Computed values

1. TiNbCN in P-3m1, in the TiMoCN lattice: optB88-vdW calculated band gap 0.00 eV
2. SrInClBr2 in P21/m: HSE12s calculated band gap 3.58 eV
3. ordered Sn0.5Si0.5O2 in I-4, pressurized to 10 GPa: DFT-PBEsol calculated band gap 2.62 eV
4. Na2MnSnS4 in I-4, in the Na2MnSnSe4 lattice: GW (G0W0@r²SCAN) calculated band gap 2.74 eV; vs measured: unstrained NaSn0.5Mn0.5S2 (alloy, trigonal, R-3m): band gap 0.7 eV